DFT results

| compound | symmetry | case | functional | remark | result | expt. |
|---|---|---|---|---|---|---|
| BaMnO3 | P-3m1, #164 | - | HSE06 | not the ground state | orientationally averaged effective hole mass (harmonic average) 1.475 m0; largest single-site spin moment (m_max) 2.846 Bohr magnetons | BaMnO3 (hexagonal, P63/mmc): ordered moment = 3 μB (for Mn, 1.8 K) |
| FePtPdNi | I-4m2, #119 | - | SOGGA | - | electronic density of states near the Fermi level (within about 0.2 eV) 0.977 states/eV per atom; average Fermi velocity 2.809 10⁵ m/s; spin polarization near EF -46.60 %; largest single-site spin moment (m_max) 3.029 Bohr magnetons | - |
| Mg2ZnAs2 | Ibam, #72 | on the lattice of Mg2ZnSb2 | HSE06 | doubtful | computed band-gap energy 0.25 eV | - |
| SiH3F | P2_1/c, #14 | +0.75% shear strain between [001] and [010] | HSE06+D3 | - | mean distance to the closest neighbouring atom 1.504 Å; shortest H–X distance (X in the first shell) 1.472 Å; maximum first-shell H–neighbour separation r_max 1.474 Å | - |
| Y3Fe3Sn | Cmcm | - | MACE-MPA-0 (machine-learned potential) | without LO-TO splitting | highest Γ-point phonon frequency 240 cm⁻¹ | - |
| Cu3SbSe4 | Pmm2, #25 | - | RPA@r2SCAN | - | energy per atom referenced to the I-42m atomic arrangement 84.45 meV/atom | - |
| SiGe | R3m, #160 | - | HSE06 | - | crystal density 3.923 g/cm3; mean distance to the closest neighbouring atom 2.384 Å; unit-cell parameter a 7.842 Å; c-axis lattice parameter 9.607 Å | - |
| C2H7N3O2 | P-1 | - | DD-r2SCANH | - | computed Eg (direct) 7.131 eV | - |
| Ni3S4 | Fd-3m, #227 | at 12 GPa | PBEsol | - | electronic density of states near the Fermi level (within about 0.4 eV) 0.577 states/eV per atom | - |
| ScAu3O6 | P-1, #2 | - | r²SCAN | - | θD from the mean sound velocity 296.3 K | - |
| Co4RhAl5 | P4/mmm | - | optB88-vdW | doubtful: it includes the strain energy of another functional's geometry | E_form -0.68 eV/atom | - |
| Ca2TaO4 | I4/mmm | - | LDA | - | electronic density of states near the Fermi level (within about 0.2 eV) 0.347 states/eV per atom | - |
| wurtzite GaP | - | - | LMBJ | - | electron band mass 0.22 m0 | GaP (F-43m): electron mass = 0.25 m_e (n-type, cyclotron mass, B along [100], pulsed-field cyclotron resonance) |
| HgZn3STe3 | R3m, #160 | +1.5% biaxial strain in the (0001) plane | r²SCAN | - | average volume per atom 28.4 Å3/atom | - |
| SiH2F2 | C2/c, #15 | - | r2SCAN+D3(BJ) | doubtful | average volume per atom 12.2 Å3/atom | - |
| CuMn2InS4 | I-42m | - | r²SCAN | - | electron band mass 0.35 m0 | - |
| WPd3Cu2 | P4/mmm | -1% biaxial strain in the (001) plane | PBEsol | - | average volume per atom 13.5 Å3/atom | - |
| Co4AsP3O4 | Cm | - | PET-MAD-S 1.6 (machine-learned potential) | - | K0 159 GPa | - |
| Co3Pt5 | Pmm2, #25 | on the lattice of Co3Ni5 | r²SCAN | - | mean distance to the closest neighbouring atom 2.340 Å; avg. NN distance at the Pt site (12 neighbors) 2.508 Å | - |
| Co6PtGe4 | P3m1, #156 | -1.5% biaxial strain in the (0001) plane | r²SCAN | doubtful | average volume per atom 13.0 Å3/atom | - |
| ScAuSn | P-6m2 | - | r²SCAN | - | computed band-gap energy 0.00 eV | - |
| perovskite-type Mn4C | - | +1.2% uniaxial strain along [001] | r²SCAN | doubtful | E_strain 0.191 meV/atom; longitudinal stress in uniaxial tension (+) or compression (−) 0.256 GPa | - |
| PbAl2ZrO6 | R32, #155 | - | PBEsol | - | computed band-gap energy 2.12 eV | - |
| PbZn5S6 | P3m1, #156 | - | r2SCAN+D3(BJ) | - | electron band mass 0.92 m0 | - |
| ScOs2Ge2 | I4/mmm, #139 | - | MGGAC | - | electronic density of states near the Fermi level (within about 0.2 eV) 0.689 states/eV per atom | - |
| Pb2CdSeO6 | Fm-3m, #225 | - | BEEF-vdW | - | computed band-gap energy 0.17 eV | - |
| Na2InH5 | P4/mmm | - | HSE06 | - | E_form 0.09 eV/atom | - |
| PbGe2Cl6 | C2/m | - | r²SCAN | - | orientationally averaged effective hole mass (harmonic average) 2.612 m0 | - |
| Mg2Pb3Se3S2 | Imm2, #44 | -0.75% uniaxial strain along [100] | r²SCAN | - | electron band mass 0.30 m0 | - |
| LiYTi2O6 | R3, #146 | +0.5% uniaxial strain along [11-20] | PBEsol | doubtful | orientationally averaged effective hole mass (harmonic average) 6.739 m0 | - |
| GdCdAsO | P4/nmm, #129 | - | r²SCAN | - | average volume per atom 19.3 Å3/atom | - |
| Cd4ZnHgTe6 | P1, #1 | - | SevenNet-0+D3(BJ) (machine-learned potential) | - | E_form -0.32 eV/atom | - |